Calculated properties

We ran r2SCAN+rVV10 on the (001) surface plane of orthorhombic NiHfSc (Pnma) (15.3 Å thick) and found that its electronic density of states near the Fermi level (within about 0.2 eV) is 0.787 states/eV per atom.